crystal & space group & case & functional & CTE anisotropy Δα (max − min over a, b and c) between 300 K and 1200 K, from MD using a DFT-corrected force field [×10⁻⁶ K⁻¹] & magnitude of the mean CLTE, 300 K to 1200 K [×10⁻⁶ K⁻¹] \\
\hline
tetragonal ThTiO$_{4}$ & I4$_{1}$/amd & temperature: 1200 & PET-MAD corrected by r2SCAN & 5.3 & 4.3 \\